Calculated properties

Q: What does r2SCAN+D4 give for CI$_4$ (I-42m)?
A: The volume is 38.0 Å³/atom.

Task: estimate the r²SCAN result for RbZn$_3$Sb$_3$ (Fmmm).
Answer: E$_{form}$ -0.23 eV per atom